Computed values

LAK run on Ge7Si5 (space group P3m1, #156) (remark: doubtful: it includes the strain energy of another functional's geometry) finished: E_form = 0.05 eV per atom
PBE run on chromatite (CaCrO4), (110) face, film thickness 5.2 Å (remark: doubtful) finished: computed band gap = 2.61 eV
LDA run on rock-salt MgO (110), film thickness 6.0 Å finished: ionization potential (IP) = 5.00 eV; vs lab value: MgO (Fm-3m): ionisation energy 9.1 eV (UPS)
PBEsol run on Hf4PdCd (100) (space group C2/m, #12), film thickness 17.8 Å finished: computed band gap = 0.00 eV